First-principles data

Task: estimate the PBEsol result for a single Mo adatom on the W(110) surface whose outermost layer is one-quarter Co (remark: the added element's arrangement is assumed).
Answer: closest W separation at the diffusion saddle point (lowest-barrier hop) 2.32 Å, saddle-point height over the outermost atom of the clean surface, lowest-energy hopping path 1.86 Å, QTAIM (Bader) charge at the saddle point of the lowest-barrier hop -0.02 e and unsigned Hirshfeld spin moment of the adatom in the transition state for the easiest hop 0.03 μ_B